Computed values

Nb2WMoC4 [Cm] | rev-vdW-DF2 | volume per atom: 11.0 Å³/atom
AsBaH [P21/m] | PBEsol+SOC | volume per atom: 25.0 Å³/atom
K2GeClBr3 [Immm] | DFT-HSE06 | volume per atom: 34.1 Å³/atom
Zr4Nb3VW4 [P2/m] | DFT-PBEsol | volume per atom: 18.4 Å³/atom